Crystal; Symmetry; System; Functional; Remark; Result
Na3OCl; Pm-3m; -; DFT (r2SCAN); -; hole effective mass m_h* harmonically averaged over directions 1.919 m0
WMoTe4; Cm; -; r2SCAN+D3(BJ); -; hole effective mass m_h* harmonically averaged over directions 1.340 m0
monoclinic Sb₄Se₃Te₃; P2/m; isolated sheet, 2-layer; rev-vdW-DF2; doubtful: the gap is so narrow that the bands may be inverted; hole effective mass m_h* harmonically averaged over directions 0.166 m0
Ca2ZrTiO6; C2/m; -; PBE+U; doubtful; hole effective mass m_h* harmonically averaged over directions 2.181 m0
rhombohedral In₂Al₃As₄Sb; R3m; -; DFT (LDA); doubtful: the gap is so narrow that the bands may be inverted; hole effective mass m_h* harmonically averaged over directions 0.121 m0
monoclinic WMo₃Te₆S₂; Pm; -; PW91; -; hole effective mass m_h* harmonically averaged over directions 1.816 m0
rhombohedral bismuth(III) telluride; -; isolated sheet, 1-layer-thick film; rev-vdW-DF2; -; hole effective mass m_h* harmonically averaged over directions 0.553 m0
trigonal Al₂Ga₂Te₂SeS; P3m1; -; r2SCAN+rVV10; -; hole effective mass m_h* harmonically averaged over directions 0.332 m0
monoclinic Mg₂SiGeN₄; Pc; -; DFT (PBEsol); -; hole effective mass m_h* harmonically averaged over directions 1.633 m0
MoSeS; C2/m; sheet, 2 layers; DFT (LDA); -; hole effective mass m_h* harmonically averaged over directions 1.081 m0
monoclinic Cd₂Zn₂SSe₃; Pm; -; DFT (PBE); -; hole effective mass m_h* harmonically averaged over directions 0.236 m0
monoclinic WMoO₆; Pm; -; DFT (r2SCAN); doubtful; hole effective mass m_h* harmonically averaged over directions 1.742 m0
GeSb2Se4; R3m; -; revTPSS; doubtful: the gap is so narrow that the bands may be inverted; hole effective mass m_h* harmonically averaged over directions 0.171 m0
rhombohedral GeBi₂Se₄; R3m; -; DFT (LDA); -; hole effective mass m_h* harmonically averaged over directions 0.481 m0
Lu₂Zr₂O₇ pyrochlore; -; -; DFT (PBEsol); -; "hole effective mass m_h* harmonically averaged over directions 1.221 m0; Voigt–Reuss–Hill shear modulus 92.03 GPa; E_VRH 235.6 GPa; C11 321.5 GPa; C12 107.1 GPa; C44 83.11 GPa"
monoclinic YLuTa₂O₈; P2; -; DFT (PBE); -; "hole effective mass m_h* harmonically averaged over directions 3.113 m0; Voigt–Reuss–Hill shear modulus 50.59 GPa; E_VRH 127.3 GPa; maximum zone-centre vibrational frequency of the computational cell 788.6 cm^-1; enthalpy of mixing ΔH_mix from the P2/c end members YTaO₄ and LuTaO₄ 2.922 meV per atom; Poisson's ratio from the Hill-averaged bulk and shear moduli 0.258"